First-principles data

DFT (r2SCAN) predicts that the Ti-Mo-Fe compound TiMo3Fe8 (space group P3m1) has an electrons per atom (filled shells, Ti 3d) of 2.8, a band centre from the Fermi level (filled shells, Ti 3d) of -1.78 eV, an electrons per atom (filled shells, Mo 4d) of 5.4, a band centre from the Fermi level (filled shells, Mo 4d) of -2.21 eV, an electrons per atom (filled shells, Fe 3d) of 6.7 and a band centre from the Fermi level (filled shells, Fe 3d) of -2.65 eV. DFT (r2SCAN) gives the Ca-Pt-Cu-Sn compound Ca2Pt3CuSn4 (space group P-4m2) an electrons per atom (filled shells, Sn 5p) of 3.0 and a band centre from the Fermi level (filled shells, Sn 5p) of -3.32 eV. r2SCAN+U predicts that magnesium cobalt fluoride (MgCoF5) (space group Immm) has a calculated least direct gap of 2.76 eV. r2SCAN+U+rVV10 gives nickel hydrazinium sulfate (space group P-1) a distance to the next valence band of its spin of 0.28 eV.